| compound | system | functional | remark | bottleneck energy of the easiest permeation path through the glass, relative to the permeant in vacuum [eV] | E_TS − E_min for diffusion (TS: highest point of the easiest path through the glass, min: lowest-energy site) [eV] |
|---|---|---|---|---|---|
| a-GeS2 | one H2O molecule, at the migration bottleneck of one glass model, centred 2.45 Å from the nearest atom before gas insertion, tightest contact 2.22 Å from guest H to host S | PBE0-D3(BJ) on r2SCAN+rVV10 geometries | not checked against measurements; a learned potential made the glass | -0.13 | 0.44 |